Computed values

I3In2Li in Pnma, no. 62 / r²SCAN / bulk elastic modulus 12 GPa
GeHf2Ni in P21/m, no. 11 / r²SCAN / bulk elastic modulus 153 GPa
ordered Cd0.25Zn0.75Se in I-42m, no. 121 / r2SCAN+rVV10 / bulk elastic modulus 64 GPa
Co4Al5Si in P3m1 / r²SCAN / bulk elastic modulus 153 GPa
Hf3IrN in Cmcm / r²SCAN / bulk elastic modulus 201 GPa
YCd3 in Cmcm / PBEsol / bulk elastic modulus 67 GPa
kanonaite (AlMnO5Si) / r²SCAN / bulk elastic modulus 135 GPa
SmRhBi in Pnma / r²SCAN / bulk elastic modulus 103 GPa